First-principles data

Al3PAs2 [I-4m2], (100) surface, 6.0 Å film; HSE06; electron affinity χ: 4.99 eV
In<sub>5</sub>Bi<sub>2</sub>Te [Fmm2, no. 42], neutral Te vacancy (VTe), supercell of 32 atoms; r2SCAN+D3(BJ); density of electronic states g(E) within roughly 0.4 eV on either side of the Fermi level: 0.449 states/eV per atom
Fe<sub>4</sub>Co<sub>4</sub>SiGe<sub>3</sub> [Pm, no. 6]; vdW-DF-cx; density of electronic states g(E) within roughly 0.4 eV on either side of the Fermi level: 1.030 states/eV per atom; near-E<sub>F</sub> spin polarization: -46.86 %; maximum local spin moment: 2.300 μ_B
zinc selenide (ZnSe) [P4<sub>2</sub>/mnm, no. 136], (101) facet, slab thickness = 10.4 Å; PET-OMat-S+D3(BJ) (machine-learned potential); E<sub>surf</sub>: 0.53 J/m2 [lab value: ZnSe (F-43m): surface energy 0.6 J/m² ((110) face, fracture energy, fracture experiments)]